DFT results

Q: What does HSE06 give for Tl4SSe (space group C2/m, monoclinic)?
A: The density of states within about 0.2 eV of the Fermi energy is 0.026 states/eV per atom.

Q: What does LDA give for the (10-10) surface of MgNi3 (space group P63/mmc) (8.9 Å film)?
A: The density of states within about 0.2 eV of the Fermi energy is 1.202 states/eV per atom, the DOS spin polarization near EF is -41.73 % and the maximum site-projected spin moment is 0.413 μ_B.

Task: estimate the r²SCAN+D3(BJ)-ATM result for the (10-10) surface of Mg3Y3Cu2Ga (space group P-62m) (12.9 Å film).
Answer: density of states within about 0.2 eV of the Fermi energy 0.690 states/eV per atom

Q: What does r2SCAN give for a film with its surfaces parallel to the (001) planes of YAuSi (thickness ≈ 12 Å, indices referred to the ordered cell, La substituted for the outermost Y)?
A: The density of states within about 0.2 eV of the Fermi energy is 0.506 states/eV per atom.

Q: What does BEEF-vdW give for a film with its surfaces parallel to the (110) planes of IrCu (~8 Å slab cut parallel to {110} of the tetragonal parent structure, with Ni occupying the outermost Cu sites)?
A: The density of states within about 0.2 eV of the Fermi energy is 1.480 states/eV per atom, the DOS spin polarization near EF is -8.23 % and the maximum site-projected spin moment is 0.408 μ_B.

Task: estimate the r²SCAN+SOC result for the (110) Ti5Ru3 surface (space group P4/mmm, tetragonal) (slab thickness = 10.8 Å).
Answer: density of states within about 0.2 eV of the Fermi energy 0.678 states/eV per atom

Q: What does r2SCAN give for the (0001) surface of Pd2SnSe3 (space group P-3m1) (10.0 Å film)?
A: The density of states within about 0.2 eV of the Fermi energy is 0.606 states/eV per atom.

Q: What does r2SCAN give for a film with its surfaces parallel to the (100) planes of Sc4TiAs5 (film thickness ~8 Å, {310}-oriented with respect to the parent cubic axes)?
A: The density of states within about 0.2 eV of the Fermi energy is 0.403 states/eV per atom.

Q: What does LDA give for In2S2Se (space group C2/c)?
A: The density of states within about 0.2 eV of the Fermi energy is 0.137 states/eV per atom.

Q: What does LDA (VWN) give for the (010) VCr surface (space group Cmmm, orthorhombic) (slab thickness = 6.2 Å)?
A: The density of states within about 0.2 eV of the Fermi energy is 1.270 states/eV per atom.

Q: What does r2SCAN give for the (11-20) YScPd2Ga2 surface (space group P-3m1, trigonal) (slab thickness = 6.6 Å)?
A: The density of states within about 0.2 eV of the Fermi energy is 0.920 states/eV per atom.

Task: estimate the r2SCAN result for the (110) Ti2Nb2CN3 surface (space group P4/mmm, tetragonal) (slab thickness = 6.5 Å) (remark: doubtful).
Answer: density of states within about 0.2 eV of the Fermi energy 0.446 states/eV per atom

Task: estimate the MS-B86bl result for the (100) NiCu2Si surface (space group I-4m2, tetragonal) (slab thickness = 9.0 Å).
Answer: density of states within about 0.2 eV of the Fermi energy 0.395 states/eV per atom

Q: What does PBEsol give for the (100) Ca2Pd2In3 surface (space group C2/m, monoclinic) (slab thickness = 9.5 Å)?
A: The density of states within about 0.2 eV of the Fermi energy is 0.598 states/eV per atom.

Q: What does r²SCAN+SOC give for the (010) surface of La6PS5 (space group C2/m) (18.6 Å film)?
A: The density of states within about 0.2 eV of the Fermi energy is 0.458 states/eV per atom.

Task: estimate the vdW-DF3-opt2 result for the (010) Zr2CoGa surface (space group P21/m, monoclinic) (slab thickness = 7.5 Å).
Answer: density of states within about 0.2 eV of the Fermi energy 0.982 states/eV per atom